r2SCAN+rVV10//rev-vdW-DF2 predicts that CH₂OH(ads) → HCHO(ads) + H(ads) on Al-terminated Al₃Ti(110) (remark: the same calculation in rev-vdW-DF2 missed its lab check) has an activation barrier from the adsorbed reactant of 0.71 eV.

optB88-vdW//rev-vdW-DF2 predicts that *SiH₃OH → *SiH₂OH + *H over Mo(321) (remark: the same calculation in rev-vdW-DF2 missed its lab check; it probably has a faster way to split) has an activation barrier from the adsorbed reactant of 0.18 eV and an energy of the transition state relative to the gas-phase reactant of -2.07 eV.

r2SCAN+rVV10//rev-vdW-DF2 gives the reaction Ru(Me-amd)(CO)* → Ru(Me-amd)* + CO* on Ru(10-15) (Me-amd: N,N'-dimethylacetamidinate) (remark: the same calculation in rev-vdW-DF2 missed its lab check) an activation barrier from the adsorbed reactant of 0.21 eV.

r2SCAN+rVV10//rev-vdW-DF2 predicts that the surface dissociation step CH₃C(CH₂)CH₂* + * → CH₃C(CH)CH₂* + H* on Al/Ni-terminated NiAl(110) (remark: the same calculation in rev-vdW-DF2 missed its lab check) has an activation barrier from the adsorbed reactant of 0.61 eV.

r2SCAN+rVV10//rev-vdW-DF2 gives SiClF(ads) → SiF(ads) + Cl(ads) on Si-terminated tetragonal WSi₂(112) (remark: the same calculation in rev-vdW-DF2 missed its lab check) an activation barrier from the adsorbed reactant of 0.37 eV.

rev-vdW-DF2 gives the reaction PtCl2(CO)2* → PtCl2(CO)* + CO* on Si-terminated PtSi(011) (axes b < a < c) (remark: this method missed its lab check; a pose with a barely broken bond is lower; it probably has a faster way to split; only an estimate, as no saddle converged) an activation barrier from the adsorbed reactant of 0.15 eV.

optB88-vdW//rev-vdW-DF2 gives *WI₃ → *WI₂ + *I over W(110) (remark: the same calculation in rev-vdW-DF2 missed its lab check; a bond is so stretched that an adsorbate may be little more than its pieces) an activation barrier from the adsorbed reactant of 0.23 eV.

r2SCAN+rVV10//rev-vdW-DF2 gives the reaction Rh(EtCp)(cod)* → Rh(cyclo[C(CHCH3)CHCHCHCH])(cod)* + H* on Rh(111) (cod: 1,5-cyclooctadiene) (remark: the same calculation in rev-vdW-DF2 missed its lab check; the slab's lower magnetic state isn't used) an activation barrier from the adsorbed reactant of 0.25 eV and an energy of the transition state relative to the gas-phase reactant of -1.71 eV.

r2SCAN+rVV10//rev-vdW-DF2 predicts that SiH₂SiH₂* -> 2 SiH₂* on Si-terminated tetragonal MoSi₂(112) (remark: the same calculation in rev-vdW-DF2 missed its lab check) has an activation barrier from the adsorbed reactant of 0.97 eV.

rev-vdW-DF2 gives *NHN → *NH + *N over Cu(111) (remark: this method missed its lab check) an activation barrier from the adsorbed reactant of 1.22 eV.

rev-vdW-DF2 gives the reaction SiBr2CH3* → CH3* + SiBr2* on Si-terminated NbSi2(10-12) (remark: this method missed its lab check) an activation barrier from the adsorbed reactant of 1.02 eV.

RPBE//rev-vdW-DF2 predicts that the reaction TiCpN* → Ti(Cp)* + N* on N/Ti-terminated TiN(100) has an activation barrier from the adsorbed reactant of 2.80 eV.

r2SCAN+rVV10//rev-vdW-DF2 gives the surface dissociation step OSiO* + * → SiO* + O* on Al/Rh-terminated RhAl(110) (remark: the same calculation in rev-vdW-DF2 missed its lab check) an activation barrier from the adsorbed reactant of 0.98 eV.

rev-vdW-DF2 gives the reaction CH3CHCO* → CH2CHCO* + H* on Co(0001) (remark: this method missed its lab check) an activation barrier from the adsorbed reactant of 0.56 eV and an energy of the transition state relative to the gas-phase reactant of -1.06 eV.

r2SCAN+rVV10//rev-vdW-DF2 predicts that the reaction Ni(tmeda)Cl* → NiCl* + tmeda* on Ni/Si-terminated NiSi(111) (tmeda: tetramethylethylenediamine) (remark: the same calculation in rev-vdW-DF2 missed its lab check) has an activation barrier from the adsorbed reactant of 0.66 eV.

rev-vdW-DF2 gives the dissociation of CCHCHCHCC* into CHCHCHCC* and C* on Mo/N-terminated β-Mo₂N(001) (remark: this method missed its lab check) an activation barrier from the adsorbed reactant of 0.84 eV.